ScInN2 (Pmm2), neutral Sc vacancy (site 1 of 3), 24-atom cell by PBE (remark: doubtful: the moment doesn't fit the electron count, so bands are partly filled on this k-mesh) -> net spin moment of the cell 2.434 μB, largest spin moment on one atom 0.158 μB
cubic MgZnIn4O8 (F-43m) by LDA -> electron effective mass 0.22 m_e
cubic Fe6PtNi (Fm-3m), neutral Pt monovacancy (V_Pt), 32-atom cell, from the pure elements by r²SCAN (remark: doubtful: it includes the strain energy of another functional's geometry) -> formation energy 2.74 eV
cubic rubidium cadmium fluoride, Rb-site Sr (Sr_Rb), 1 in 8 by r²SCAN -> lattice constant a 4.437 Å, mean distance from the doped site to its 12 nearest neighbours 2.862 Å, change in volume per atom 0.579 %
AlCu (C2/m), (001) surface, 4.3 Å film by r²SCAN (remark: doubtful: it includes the strain energy of another functional's geometry) -> surface energy 1.32 J/m2
orthorhombic ZnBi (010) (Pbca), 7.9 Å film by r²SCAN+D3(BJ) -> electron affinity 4.13 eV
FeSb2, (010) film, about 13 Å thick, with As for the outermost Sb by WC -> magnetic moment 0.32 μB/atom
MoSi4C5 (P3m1) by LDA (remark: doubtful: the average over energy may be far from the value at the Fermi level itself, and can even change the other way) -> density of states within about 0.4 eV of the Fermi level 0.235 states/eV per atom
2H-silicon carbide (10-10), 10.7 Å film, hydrogen-capped by PBE -> electron affinity 2.23 eV
tetragonal Pd2InSb (P4/mmm) by rSCAN -> density of states within about 0.4 eV of the Fermi level 0.368 states/eV per atom
monoclinic Si3GeC2 (010) (Cc), 10.1 Å film by rSCAN -> calculated smallest direct gap 0.778 eV
orthorhombic SnGeSSe (Pmc2_1) by HSE06@PBE -> calculated smallest direct gap 1.380 eV
rutile vanadium dioxide (100) (P4_2/mnm), 4.6 Å film by LDA (remark: doubtful: it includes the strain energy of another functional's geometry) -> surface energy 1.09 J/m2
rhombohedral NiSnBr6 (R3), two-dimensional crystal, 1 layer by PW91 (remark: doubtful: it includes the strain energy of another functional's geometry) -> formation energy -0.68 eV/atom
rhombohedral CoAlO3 (0001) (R-3), 8.6 Å film by LDA -> ionization potential 6.50 eV
InGa3P4 (R3m), neutral P vacancy (site 1 of 4), 32-atom cell, from the pure elements by PBE -> formation energy 2.98 eV